Relaxed structures from a DFT study of interstitial Fe in HfZrO4 (P21)

They can include metastable forms and reference structures, such as a clean host or a free molecule. Learned potentials proposed many of the starting structures, and made any amorphous part.

A periodic cell (FeHf16O64Zr16, charge -2), relaxed in DD-RSH-CAM with forces of up to 0.12 eV/Å left:
97
Lattice="-0.0046 0 10.5321 10.0993 0 5.2652 -0.0023 10.1551 5.266" pbc="T T T"
O 1.937 0.36 1.972
Zr 1.233 2.331 2.515
Zr 3.796 0.104 2.818
O 2.676 3.666 3.473
O 0.183 6.3 3.779
O 0.148 1.208 3.908
O 5.441 1.185 4.005
O 0.091 3.788 4.138
O 2.833 0.677 4.607
O 7.977 0.715 4.581
Hf 3.898 2.482 4.868
Hf 1.254 4.999 5.382
O 2.168 8.299 5.925
O 2.223 3.236 5.968
O 7.309 3.321 6.02
O 9.89 1.236 6.472
O 4.864 1.304 6.485
O 4.893 6.411 6.473
O 4.951 3.879 6.721
O 2.153 0.702 7.202
O 7.245 0.725 7.19
O 2.21 5.784 7.167
O 7.281 5.863 7.2
Zr 1.192 2.517 7.704
Zr 6.234 2.553 7.698
Zr 1.197 7.6 7.698
Zr 6.215 7.664 7.751
Zr 3.877 0.01 8.017
Zr 8.938 5.009 8.049
Zr 3.895 5.103 8.031
O 7.903 3.246 8.626
O 2.872 3.283 8.567
O 2.844 8.275 8.617
O 7.897 8.36 8.624
O 0.183 1.256 9.104
O 5.227 1.28 9.089
O 0.183 6.327 9.076
O 5.235 6.351 9.095
O 5.257 3.82 9.31
O 0.165 8.855 9.341
O 5.203 8.868 9.34
O 0.239 3.787 9.353
O 2.844 0.736 9.812
O 7.882 0.73 9.814
O 2.883 5.774 9.819
O 7.905 5.798 9.81
Hf 3.876 2.518 10.192
Hf 3.857 7.604 10.336
Hf 8.885 2.522 10.391
Hf 8.93 7.551 10.354
Hf 6.226 0.013 10.723
Hf 1.21 5.042 10.731
Hf 6.245 5.076 10.721
Hf 1.143 10.116 10.725
Hf 6.244 10.143 10.725
O 7.264 8.326 11.239
O 2.199 8.362 11.249
O 2.288 3.214 11.295
O 7.255 3.31 11.277
O 4.808 1.364 11.735
O 9.972 6.289 11.666
O 4.926 6.414 11.724
O 9.896 1.252 11.753
O 9.87 8.819 11.929
O 9.951 3.776 11.99
O 4.906 3.921 11.979
O 4.895 8.911 11.959
O 2.251 5.884 12.404
O 7.22 0.716 12.451
O 7.279 5.842 12.451
Fe 3.631 2.648 12.709
Zr 1.198 7.605 12.996
Zr 6.262 7.644 12.984
Zr 6.17 2.53 13.082
Zr 8.932 5.043 13.332
Zr 8.924 10.129 13.326
Zr 3.902 5.211 13.385
O 7.942 3.306 13.944
O 2.881 8.381 13.859
O 7.922 8.352 13.886
O 5.268 6.431 14.403
O 0.161 8.838 14.583
O 5.236 8.946 14.585
O 5.284 3.915 14.651
O 7.923 5.834 15.088
O 2.867 5.962 15.098
Hf 8.951 2.536 15.635
Hf 8.923 7.589 15.63
Hf 3.893 7.686 15.639
Hf 1.14 10.094 15.949
Hf 6.258 5.115 16.009
O 7.242 8.377 16.502
O 9.965 6.336 16.963
O 9.987 3.798 17.218
O 9.922 8.865 17.235
O 4.87 8.957 17.212
Zr 8.892 10.151 18.618

A periodic cell (FeHf16O64Zr16, charge +2, net moment 2 μB), relaxed in DD-RSH-CAM with forces of up to 0.18 eV/Å left:
97
Lattice="-0.0046 0 10.5321 10.0993 0 5.2652 -0.0023 10.1551 5.266" pbc="T T T"
O 2.257 0.866 1.805
Zr 1.185 2.544 2.488
Zr 3.861 0.019 2.76
O 2.812 3.279 3.423
O 0.17 1.28 3.803
O 5.193 1.276 3.806
O 0.186 6.34 3.844
O 0.135 3.807 4.088
O 2.829 0.732 4.497
O 7.89 0.762 4.513
O 2.81 5.87 4.64
Hf 3.833 2.465 5.154
Hf 1.129 5.068 5.47
O 2.205 3.322 6.006
O 7.288 3.291 6.025
O 2.205 8.397 6.009
O 4.897 1.216 6.43
O 9.931 1.273 6.455
O 4.866 6.325 6.45
O 4.927 3.77 6.811
O 2.215 0.76 7.121
O 7.263 0.752 7.143
O 2.159 5.823 7.216
O 7.244 5.832 7.2
Zr 1.179 2.52 7.72
Zr 6.274 2.486 7.738
Zr 1.18 7.614 7.734
Zr 6.225 7.604 7.742
Zr 3.85 5.046 8.01
Zr 8.919 5.085 8.078
O 2.829 3.236 8.593
O 2.844 8.396 8.611
O 7.904 8.368 8.622
O 7.825 3.355 8.69
O 5.181 1.253 9.043
O 5.156 6.358 9.048
O 0.158 1.257 9.086
O 0.14 6.351 9.122
O 0.157 8.888 9.321
O 5.236 8.912 9.299
O 0.127 3.803 9.351
O 5.047 3.853 9.551
O 2.803 0.642 9.72
O 7.879 0.782 9.766
O 2.746 5.88 9.806
O 7.919 5.872 9.802
Hf 3.796 2.297 10.29
Hf 3.885 7.701 10.311
Hf 8.921 2.52 10.372
Hf 8.933 7.633 10.355
Hf 6.368 5.036 10.706
Hf 1 5.103 10.685
Hf 1.176 10.129 10.687
Hf 6.257 10.132 10.671
Fe 3.68 4.845 11.045
O 2.309 3.422 11.189
O 7.27 3.296 11.288
O 2.224 8.387 11.264
O 7.266 8.374 11.259
O 4.846 6.299 11.608
O 4.906 1.262 11.69
O 9.929 1.255 11.697
O 9.902 6.357 11.745
O 4.893 8.835 11.92
O 9.933 8.893 11.948
O 9.914 3.805 11.978
O 4.901 3.867 12.168
O 7.254 0.759 12.421
O 2.22 5.78 12.442
O 7.231 5.836 12.449
Zr 6.231 2.523 13.032
Zr 1.208 7.595 13.003
Zr 6.251 7.608 13.006
Zr 8.891 5.075 13.342
Zr 3.856 10.087 13.25
Zr 8.918 10.154 13.31
Zr 3.832 5.058 13.62
O 7.855 3.315 13.92
O 2.884 8.302 13.873
O 7.886 8.374 13.889
O 5.235 6.356 14.403
O 0.179 8.878 14.582
O 5.228 8.895 14.581
O 5.154 3.796 14.768
O 7.896 5.841 15.092
Hf 8.892 2.502 15.619
Hf 8.897 7.632 15.63
Hf 3.885 7.653 15.663
Hf 6.261 5.059 16.016
Hf 1.13 10.124 15.957
Hf 6.258 10.13 15.952
O 7.254 8.389 16.526
O 9.883 6.362 17.022
O 9.956 3.811 17.24
O 4.872 8.881 17.209
O 9.945 8.875 17.215
Zr 8.91 10.137 18.562

A periodic cell (FeHf16O64Zr16, charge +2, net moment 4 μB), relaxed in DD-RSH-CAM with forces of up to 0.13 eV/Å left:
97
Lattice="-0.0046 0 10.5321 10.0993 0 5.2652 -0.0023 10.1551 5.266" pbc="T T T"
O 2.258 0.853 1.801
Zr 1.192 2.545 2.477
Zr 3.866 0.025 2.754
O 2.814 3.29 3.431
O 0.172 1.274 3.801
O 5.194 1.283 3.806
O 0.188 6.331 3.833
O 0.134 3.803 4.083
O 2.83 0.738 4.495
O 2.809 5.883 4.636
Hf 3.827 2.463 5.16
Hf 1.13 5.064 5.466
O 2.206 3.326 6.011
O 7.293 3.291 6.029
O 2.207 8.392 6.01
O 4.902 1.225 6.425
O 9.929 1.269 6.456
O 4.863 6.33 6.46
O 4.937 3.775 6.833
O 2.215 0.762 7.112
O 7.27 0.751 7.136
O 2.161 5.816 7.201
O 7.247 5.841 7.204
Zr 1.17 2.516 7.715
Zr 6.285 2.474 7.728
Zr 1.194 7.601 7.74
Zr 6.226 7.609 7.745
Zr 3.844 5.048 8.016
Zr 8.913 5.08 8.082
O 2.817 3.229 8.595
O 2.848 8.418 8.606
O 7.905 8.368 8.622
O 7.818 3.358 8.691
O 5.169 1.262 9.037
O 0.158 1.252 9.085
O 0.125 6.346 9.114
O 5.152 6.361 9.057
O 0.125 3.799 9.343
O 0.159 8.882 9.323
O 5.244 8.919 9.293
O 4.995 3.879 9.605
O 2.796 0.609 9.712
O 7.872 0.788 9.757
O 2.716 5.929 9.766
O 7.914 5.87 9.806
Hf 3.764 2.258 10.278
Hf 3.898 7.715 10.302
Hf 8.918 2.518 10.368
Hf 8.93 7.624 10.356
Hf 6.356 5.041 10.721
Hf 0.977 5.096 10.671
Hf 1.178 10.127 10.683
Hf 6.261 10.14 10.666
Fe 3.628 4.854 11.062
O 2.265 3.352 11.192
O 7.277 3.302 11.29
O 2.233 8.386 11.265
O 7.273 8.386 11.258
O 4.888 6.361 11.638
O 4.905 1.266 11.683
O 9.928 1.251 11.694
O 9.906 6.351 11.737
O 4.896 8.864 11.909
O 9.914 3.8 11.972
O 9.941 8.883 11.953
O 4.935 3.879 12.209
O 7.26 0.756 12.413
O 2.246 5.735 12.414
O 7.237 5.842 12.453
Zr 6.243 2.52 13.036
Zr 1.213 7.591 12.999
Zr 6.24 7.614 12.993
Zr 3.853 10.085 13.238
Zr 8.888 5.072 13.335
Zr 8.924 10.145 13.312
Zr 3.863 5.064 13.654
O 7.859 3.317 13.925
O 2.893 8.286 13.859
O 7.887 8.374 13.89
O 5.252 6.364 14.426
O 0.183 8.867 14.582
O 5.226 8.902 14.574
O 5.154 3.805 14.792
O 7.885 0.767 15.034
O 7.898 5.834 15.099
Hf 8.896 2.497 15.618
Hf 8.893 7.629 15.625
Hf 3.888 7.661 15.664
Hf 6.258 10.132 15.949
Hf 6.267 5.065 16.032
Hf 1.123 10.113 15.964
O 7.254 8.389 16.526
O 9.893 6.36 17.017
O 9.944 3.812 17.235
O 4.878 8.885 17.209
O 9.953 8.869 17.217
Zr 8.913 10.129 18.56

A periodic cell (FeHf16O64Zr16, charge +4, net moment 4 μB), relaxed in DD-RSH-CAM with forces of up to 0.13 eV/Å left:
97
Lattice="-0.0046 0 10.5321 10.0993 0 5.2652 -0.0023 10.1551 5.266" pbc="T T T"
Zr 1.17 2.528 2.538
Zr 3.864 0.026 2.718
O 2.747 3.3 3.503
O 0.161 1.272 3.801
O 5.17 1.275 3.769
O 0.205 6.323 3.838
O 0.079 3.795 4.112
O 2.789 0.737 4.41
O 2.753 5.94 4.725
Hf 3.799 2.403 5.179
Hf 1.089 5.049 5.502
O 2.227 3.361 6.043
O 2.235 8.449 6.046
O 7.345 3.304 6.051
O 4.933 1.161 6.388
O 4.87 6.317 6.439
O 9.949 1.265 6.464
O 4.983 3.732 6.894
O 2.266 0.79 7.04
O 7.306 0.719 7.09
O 7.274 5.869 7.177
O 2.145 5.81 7.281
Zr 6.349 2.402 7.699
Zr 1.176 2.505 7.7
Zr 1.181 7.604 7.726
Zr 6.235 7.606 7.726
Zr 3.854 4.999 7.996
Zr 8.922 5.09 8.077
O 2.805 3.177 8.605
O 2.84 8.394 8.613
O 7.899 8.399 8.631
O 7.705 3.458 8.765
O 5.134 1.317 9.023
O 5.155 6.366 9.01
O 0.165 1.243 9.075
O 0.157 6.342 9.139
O 0.157 8.881 9.307
O 5.239 8.927 9.261
O 0.099 3.793 9.353
O 2.776 0.538 9.635
O 7.843 0.836 9.695
O 4.823 3.978 9.764
O 7.943 5.916 9.768
O 2.792 5.807 9.889
Hf 3.693 2.155 10.294
Hf 8.952 7.641 10.338
Hf 3.911 7.73 10.276
Hf 8.886 2.512 10.393
Hf 6.437 5.034 10.639
Hf 6.293 10.086 10.632
Hf 0.935 5.091 10.674
Hf 1.181 10.108 10.678
Fe 3.68 4.854 11.132
O 2.383 3.539 11.165
O 7.215 3.303 11.309
O 2.249 8.378 11.26
O 7.285 8.352 11.261
O 4.799 6.242 11.526
O 9.933 1.239 11.674
O 4.948 1.288 11.668
O 9.886 6.353 11.756
O 4.917 8.775 11.896
O 9.941 8.886 11.927
O 9.884 3.789 11.987
O 2.362 1.031 12.171
O 4.757 3.927 12.257
O 7.288 0.809 12.394
O 2.297 5.722 12.442
O 7.192 5.822 12.412
Zr 6.235 2.509 13.042
Zr 1.228 7.596 13.016
Zr 6.289 7.612 13.033
Zr 3.874 10.061 13.198
Zr 8.869 5.074 13.347
Zr 8.946 10.134 13.299
Zr 3.78 5.069 13.82
O 7.822 3.331 13.937
O 2.921 8.263 13.853
O 7.899 8.38 13.898
O 5.238 6.37 14.419
O 0.207 8.863 14.56
O 5.254 8.929 14.561
O 5.111 3.789 14.84
O 7.886 0.769 15.009
O 7.889 5.858 15.075
Hf 8.896 2.471 15.606
Hf 8.908 7.631 15.642
Hf 3.906 7.696 15.676
Hf 1.115 10.105 15.943
Hf 6.278 10.15 15.937
Hf 6.284 5.054 16.044
O 7.286 8.435 16.529
O 9.902 6.359 17.037
O 4.892 8.898 17.189
O 9.974 8.864 17.21
O 10 3.801 17.257
Zr 8.917 10.125 18.537

A periodic cell (FeHf16O64Zr16), relaxed in DD-RSH-CAM:
97
Lattice="-0.0046 0 10.5321 10.0993 0 5.2652 -0.0023 10.1551 5.266" pbc="T T T"
O 2.212 0.814 1.889
Zr 1.189 2.562 2.464
Zr 3.864 0.044 2.777
O 2.85 3.276 3.402
O 0.194 1.27 3.814
O 5.213 1.287 3.821
O 0.171 6.34 3.842
O 0.192 3.813 4.082
O 7.893 0.75 4.53
O 2.858 0.739 4.551
O 2.825 5.862 4.618
Hf 3.871 2.51 5.151
Hf 1.165 5.057 5.487
O 2.182 3.275 5.99
O 7.271 3.295 5.981
O 2.214 8.388 6.023
O 4.906 1.245 6.448
O 9.95 1.28 6.443
O 4.894 6.377 6.485
O 4.867 3.802 6.69
O 2.198 0.75 7.161
O 7.282 0.705 7.152
O 2.176 5.802 7.224
O 7.235 5.818 7.197
Zr 1.171 2.514 7.721
Zr 6.271 2.512 7.689
Zr 6.219 7.613 7.743
Zr 1.199 7.581 7.755
Zr 8.897 5.063 8.096
Zr 3.864 4.999 8.225
O 2.88 3.209 8.578
O 8.005 3.225 8.577
O 2.84 8.427 8.626
O 7.903 8.36 8.623
O 5.22 1.207 9.069
O 0.153 1.255 9.083
O 0.082 6.341 9.088
O 5.199 6.375 9.123
O 5.479 3.665 9.2
O 0.132 3.795 9.319
O 5.228 8.918 9.322
O 0.156 8.875 9.358
O 2.828 0.74 9.789
O 7.908 0.738 9.805
O 7.876 5.825 9.796
O 2.649 6.007 9.812
Hf 3.939 2.537 10.266
Hf 8.916 2.525 10.349
Hf 3.862 7.713 10.343
Hf 8.912 7.59 10.354
Hf 6.162 5.028 10.652
Hf 0.98 5.094 10.664
Hf 1.181 10.144 10.698
Hf 6.252 10.133 10.698
Fe 3.505 4.936 11.132
O 2.244 3.406 11.187
O 7.255 3.282 11.252
O 2.215 8.403 11.294
O 7.25 8.352 11.251
O 4.9 1.291 11.702
O 9.933 1.263 11.708
O 4.782 6.348 11.682
O 9.902 6.34 11.73
O 4.854 3.839 12.018
O 9.913 3.8 11.966
O 4.888 8.875 11.958
O 9.944 8.874 11.982
O 7.244 0.747 12.44
O 2.201 5.778 12.448
O 7.18 5.819 12.429
Zr 6.23 2.526 12.994
Zr 1.19 7.608 13.016
Zr 6.23 7.601 12.998
Zr 8.844 5.066 13.299
Zr 3.845 10.125 13.335
Zr 8.937 10.147 13.324
Zr 3.854 5.058 13.553
O 7.882 3.273 13.881
O 2.85 8.341 13.914
O 7.878 8.359 13.883
O 5.228 6.354 14.422
O 0.167 8.877 14.615
O 5.212 8.872 14.615
O 5.212 3.804 14.66
O 7.869 5.823 15.078
Hf 8.9 2.504 15.614
Hf 8.877 7.618 15.624
Hf 3.884 7.633 15.688
Hf 6.214 5.079 16.019
Hf 1.185 10.14 15.965
Hf 6.23 10.151 15.952
O 7.241 8.377 16.528
O 9.875 6.368 17.01
O 9.927 3.815 17.211
O 4.876 8.91 17.236
O 9.939 8.881 17.241
Zr 8.908 10.135 18.58

A periodic cell (FeHf16O64Zr16, net moment 2 μB), relaxed in DD-RSH-CAM with forces of up to 0.15 eV/Å left:
97
Lattice="-0.0046 0 10.5321 10.0993 0 5.2652 -0.0023 10.1551 5.266" pbc="T T T"
O 2.214 0.804 1.889
Zr 1.19 2.557 2.458
Zr 3.865 0.041 2.779
O 2.86 3.267 3.386
O 0.192 1.268 3.815
O 5.218 1.28 3.826
O 0.161 6.347 3.844
O 0.193 3.814 4.07
O 7.895 0.751 4.535
O 2.865 0.737 4.556
O 2.813 5.878 4.597
Hf 3.873 2.514 5.137
Hf 1.168 5.065 5.467
O 2.193 3.284 5.986
O 7.264 3.289 5.988
O 2.21 8.382 6.022
O 4.902 1.257 6.453
O 9.937 1.277 6.452
O 4.883 6.365 6.487
O 4.873 3.799 6.692
O 7.272 0.715 7.162
O 2.198 0.751 7.167
O 2.175 5.803 7.197
O 7.222 5.805 7.209
Zr 1.174 2.52 7.719
Zr 6.262 2.52 7.708
Zr 1.211 7.58 7.762
Zr 6.213 7.602 7.752
Zr 8.895 5.069 8.093
Zr 3.858 5.005 8.155
O 2.878 3.213 8.584
O 7.979 3.241 8.593
O 2.849 8.435 8.625
O 7.904 8.355 8.625
O 5.217 1.21 9.07
O 0.157 1.259 9.089
O 0.077 6.345 9.094
O 5.184 6.36 9.136
O 5.424 3.681 9.242
O 0.137 3.802 9.323
O 5.232 8.912 9.325
O 0.16 8.876 9.359
O 2.626 6.03 9.743
O 2.831 0.721 9.792
O 7.909 0.74 9.81
O 7.889 5.83 9.806
Hf 3.916 2.471 10.281
Hf 8.932 2.527 10.349
Hf 3.865 7.722 10.344
Hf 8.916 7.603 10.368
Hf 6.222 5.035 10.675
Hf 0.949 5.111 10.685
Hf 1.183 10.149 10.696
Hf 6.251 10.141 10.704
Fe 3.508 4.932 11.056
O 2.2 3.334 11.207
O 7.295 3.294 11.261
O 2.216 8.409 11.291
O 7.252 8.362 11.256
O 4.901 1.269 11.708
O 9.936 1.266 11.714
O 9.91 6.343 11.732
O 4.835 6.372 11.723
O 4.914 3.814 11.984
O 9.925 3.805 11.966
O 4.882 8.887 11.953
O 9.948 8.875 11.986
O 7.25 0.742 12.437
O 2.149 5.807 12.43
O 7.202 5.821 12.434
Zr 6.242 2.524 12.996
Zr 1.186 7.605 13.017
Zr 6.222 7.605 13.004
Zr 8.858 5.066 13.303
Zr 3.844 10.121 13.325
Zr 8.931 10.146 13.324
Zr 3.865 5.052 13.525
O 7.891 3.275 13.888
O 2.851 8.342 13.905
O 7.878 8.366 13.891
O 5.24 6.356 14.425
O 0.165 8.882 14.623
O 5.212 8.87 14.609
O 5.23 3.791 14.651
O 7.874 5.819 15.087
Hf 8.897 2.506 15.619
Hf 8.871 7.627 15.62
Hf 3.878 7.625 15.678
Hf 6.214 5.077 16.008
Hf 1.176 10.137 15.98
Hf 6.233 10.137 15.954
O 7.236 8.369 16.535
O 9.842 6.378 17.016
O 9.908 3.822 17.211
O 4.877 8.897 17.24
O 9.938 8.887 17.239
Zr 8.911 10.135 18.586

A periodic cell (FeHf16O64Zr16, charge +1, net moment 1 μB), relaxed in DD-RSH-CAM with forces of up to 0.15 eV/Å left:
97
Lattice="-0.0046 0 10.5321 10.0993 0 5.2652 -0.0023 10.1551 5.266" pbc="T T T"
O 2.188 0.75 1.945
Zr 1.191 2.547 2.506
Zr 3.855 0.012 2.812
O 2.862 3.319 3.357
O 0.142 1.278 3.786
O 5.206 1.293 3.838
O 0.156 6.365 3.845
O 0.174 3.824 4.08
O 2.832 0.8 4.541
O 7.842 0.789 4.525
O 2.829 5.884 4.533
Hf 3.888 2.558 5.087
Hf 6.208 0.008 5.445
Hf 1.16 5.125 5.415
O 2.227 3.36 5.948
O 7.232 3.347 6.007
O 2.22 8.341 6.05
O 9.947 1.284 6.39
O 4.876 1.298 6.466
O 4.862 6.373 6.466
O 4.869 3.833 6.707
O 2.204 0.763 7.139
O 7.252 0.801 7.157
O 2.171 5.822 7.187
O 7.234 5.854 7.182
Zr 1.179 2.535 7.535
Zr 6.225 2.57 7.737
Zr 1.181 7.596 7.787
Zr 6.217 7.625 7.763
Zr 3.851 0.035 8.072
Zr 8.889 0.014 8.057
Zr 3.833 5.085 8.07
Zr 8.912 5.094 8.057
O 2.853 3.282 8.639
O 7.905 3.309 8.607
O 7.881 8.39 8.642
O 2.828 8.402 8.662
O 0.1 1.302 8.993
O 5.204 1.302 9.112
O 0.145 6.348 9.129
O 5.19 6.367 9.108
O 5.256 3.851 9.336
O 0.149 3.819 9.428
O 0.143 8.889 9.357
O 5.199 8.905 9.366
O 7.87 0.779 9.792
O 2.811 5.876 9.805
O 7.886 5.859 9.809
O 2.794 0.832 9.87
Fe 1.425 2.334 9.966
Hf 8.89 2.556 10.336
Hf 4.017 2.587 10.4
Hf 3.855 7.621 10.381
Hf 8.888 7.615 10.381
Hf 6.241 5.113 10.715
Hf 1.159 5.161 10.748
Hf 1.186 10.132 10.665
O 7.246 3.319 11.254
O 2.321 3.419 11.311
O 2.195 8.383 11.278
O 7.246 8.407 11.279
O 9.943 1.283 11.631
O 4.898 1.29 11.736
O 4.875 6.371 11.736
O 9.915 6.373 11.74
O 9.898 3.841 11.936
O 4.909 3.835 11.974
O 4.864 8.917 11.997
O 9.936 8.883 12.01
O 7.257 0.786 12.43
O 7.251 5.862 12.447
O 2.188 5.894 12.458
Zr 6.241 2.554 13.016
Zr 6.22 7.645 13.02
Zr 1.173 7.658 13.036
Zr 8.892 0 13.315
Zr 3.847 5.101 13.332
Zr 8.896 5.094 13.339
O 7.891 3.324 13.896
O 7.876 8.398 13.909
O 2.81 8.457 13.944
O 5.196 6.378 14.374
O 5.219 3.843 14.611
O 0.133 8.894 14.638
O 5.201 8.921 14.62
O 7.865 5.869 15.075
Hf 8.809 2.529 15.641
Hf 3.872 7.628 15.641
Hf 8.886 7.63 15.643
Hf 6.205 5.112 15.979
Hf 1.181 10.032 16.037
Hf 6.236 10.154 15.979
O 7.248 8.404 16.546
O 9.9 6.389 17.016
O 9.968 3.834 17.268
O 4.878 8.903 17.252
O 9.931 8.912 17.251

A periodic cell (FeHf16O64Zr16, charge +1, net moment 3 μB), relaxed in DD-RSH-CAM with forces of up to 0.13 eV/Å left:
97
Lattice="-0.0046 0 10.5321 10.0993 0 5.2652 -0.0023 10.1551 5.266" pbc="T T T"
O 2.203 0.747 1.934
Zr 1.196 2.55 2.514
Zr 3.859 0.014 2.813
O 2.862 3.318 3.377
O 0.129 1.274 3.761
O 5.203 1.295 3.838
O 0.157 6.364 3.847
O 0.18 3.82 4.081
O 2.827 0.807 4.541
O 7.828 0.785 4.515
O 2.831 5.875 4.536
Hf 3.885 2.561 5.099
Hf 6.204 0.006 5.444
Hf 1.164 5.118 5.426
O 2.231 3.366 5.971
O 7.235 3.351 6.001
O 2.224 8.312 6.058
O 10.019 1.313 6.32
O 4.881 1.293 6.471
O 4.864 6.367 6.468
O 4.867 3.828 6.713
O 2.199 0.769 7.148
O 7.279 0.816 7.14
O 2.165 5.814 7.201
O 7.236 5.853 7.182
Zr 1.162 2.531 7.555
Zr 6.234 2.572 7.731
Zr 1.185 7.595 7.797
Zr 6.213 7.621 7.76
Zr 3.848 0.035 8.078
Zr 8.882 0 8.063
Zr 3.829 5.08 8.077
Zr 8.916 5.093 8.054
O 7.912 3.31 8.601
O 7.877 8.381 8.644
O 2.827 3.283 8.685
O 2.827 8.408 8.667
O 0.053 1.323 8.949
O 5.211 1.306 9.111
O 0.147 6.358 9.138
O 5.188 6.366 9.11
O 5.257 3.853 9.329
O 0.138 3.836 9.394
O 0.144 8.889 9.36
O 5.203 8.903 9.365
O 7.868 0.774 9.79
O 2.812 5.883 9.807
O 7.889 5.857 9.809
O 2.806 0.805 9.851
Fe 1.401 2.329 10.075
Hf 8.889 2.553 10.334
Hf 4.025 2.592 10.39
Hf 3.856 7.624 10.383
Hf 8.884 7.611 10.379
Hf 6.233 0.001 10.711
Hf 6.244 5.113 10.717
Hf 1.157 5.175 10.748
Hf 1.189 10.134 10.667
O 7.241 3.315 11.241
O 2.195 8.386 11.281
O 7.25 8.411 11.284
O 2.346 3.447 11.36
O 9.948 1.283 11.614
O 4.893 1.29 11.734
O 4.873 6.37 11.737
O 9.915 6.374 11.748
O 9.891 3.838 11.934
O 4.917 3.838 11.973
O 4.864 8.912 11.996
O 9.943 8.891 12.011
O 7.253 0.791 12.422
O 7.25 5.864 12.442
O 2.186 5.905 12.46
Zr 6.235 2.555 13.012
Zr 6.218 7.638 13.017
Zr 1.171 7.662 13.035
Zr 3.839 5.093 13.332
Zr 8.905 5.096 13.338
O 7.878 3.334 13.885
O 7.876 8.401 13.913
O 2.806 8.453 13.953
O 5.192 6.376 14.371
O 5.215 3.841 14.613
O 0.129 8.896 14.633
O 5.205 8.917 14.614
O 7.863 5.879 15.073
Hf 8.799 2.518 15.605
Hf 3.882 7.618 15.637
Hf 8.885 7.633 15.648
Hf 6.209 5.109 15.976
Hf 1.202 9.989 16.028
O 7.248 8.411 16.55
O 9.899 6.391 17.017
O 4.874 8.903 17.248
O 9.929 8.912 17.247
O 9.983 3.842 17.26
Zr 8.873 10.147 18.564

A periodic cell (FeHf16O64Zr16, charge +3, net moment 3 μB), relaxed in DD-RSH-CAM with forces of up to 0.11 eV/Å left:
97
Lattice="-0.0046 0 10.5321 10.0993 0 5.2652 -0.0023 10.1551 5.266" pbc="T T T"
O 0.126 1.413 0.848
O 2.224 0.684 1.946
Zr 1.185 2.503 2.516
Zr 3.867 0 2.837
O 2.885 3.302 3.282
O 0.073 1.237 3.669
O 5.239 1.285 3.825
O 0.153 6.382 3.877
O 0.166 3.812 4.097
O 2.823 0.829 4.519
Hf 3.922 2.547 5.052
Hf 6.228 0.003 5.427
Hf 1.136 5.158 5.407
O 2.253 3.394 5.855
O 7.207 3.378 6.024
O 2.252 8.222 6.144
O 4.925 1.29 6.441
O 4.843 6.357 6.501
O 4.848 3.82 6.699
O 2.256 0.778 7.08
O 7.367 0.895 7.081
O 2.128 5.769 7.213
O 7.241 5.875 7.179
Zr 1.227 2.548 7.361
Zr 6.216 2.576 7.73
Zr 6.222 7.616 7.794
Zr 1.17 7.553 7.861
Zr 3.858 0.022 8.024
Zr 3.815 5.08 8.063
Zr 8.912 5.093 8.075
O 2.8 3.249 8.616
O 7.876 3.342 8.619
O 2.789 8.423 8.737
O 7.862 8.428 8.67
O 0.171 1.405 8.836
O 5.139 1.291 9.093
O 5.173 6.357 9.127
O 0.125 6.286 9.168
O 5.248 3.851 9.311
O 0.115 8.828 9.41
O 5.201 8.89 9.392
O 0.227 3.752 9.521
O 7.812 0.789 9.768
O 2.793 5.876 9.81
O 7.865 5.902 9.813
O 2.645 1.005 9.893
Fe 1.353 2.344 9.934
Hf 8.863 2.547 10.306
Hf 4.068 2.597 10.395
Hf 3.854 7.603 10.392
Hf 8.861 7.631 10.394
Hf 1.222 10.075 10.639
Hf 6.233 5.121 10.703
Hf 1.137 5.203 10.783
O 2.253 3.321 11.192
O 7.244 3.341 11.258
O 7.274 8.456 11.349
O 2.231 8.38 11.362
O 10.006 1.282 11.515
O 4.916 1.287 11.721
O 4.88 6.374 11.76
O 9.89 6.402 11.769
O 4.883 3.836 11.942
O 9.897 3.852 11.934
O 4.867 8.919 12.009
O 9.981 8.93 12.05
O 7.293 0.816 12.411
O 7.24 5.868 12.447
O 2.197 5.886 12.463
Zr 6.253 2.562 12.995
Zr 6.195 7.63 13.035
Zr 1.172 7.668 13.073
Zr 8.904 0.01 13.302
Zr 3.853 5.094 13.348
Zr 8.859 5.1 13.317
Zr 8.808 10.074 13.367
O 7.921 3.321 13.911
O 7.844 8.374 13.966
O 2.713 8.606 14.103
O 5.195 6.378 14.403
O 5.237 3.843 14.589
O 5.192 8.913 14.616
O 0.1 8.926 14.668
O 7.879 0.784 15.039
O 2.811 5.912 15.047
O 7.857 5.848 15.082
Hf 8.722 2.508 15.664
Hf 3.909 7.598 15.658
Hf 8.855 7.591 15.696
Hf 6.192 5.119 15.996
Hf 6.232 10.129 15.998
Hf 1.293 9.851 16.064
O 7.247 8.413 16.584
O 9.897 6.408 17.063
O 9.98 3.855 17.315
O 4.872 8.893 17.264
O 9.954 8.918 17.293
